First-principles data

Crystal; Symmetry; Case; Functional; Remark; Largest spin moment on one atom [μB]
rhombohedral RbRuF6; No. 166; -; r²SCAN; -; 1.839
tetragonal Sr2IrNiO6; No. 87; (100) facet, 5.5-Å-thick slab; r2SCAN+rVV10; -; 1.129
rhombohedral VCl3; No. 148; two-dimensional (2D) nanosheet, layer count 1; r²SCAN; -; 1.861
KH4F5; I41/a; Se substituting for F (3-fold site), 1 in 20; B3LYP; doubtful: the result may have an error that comes from the set-up or the analysis; 0.145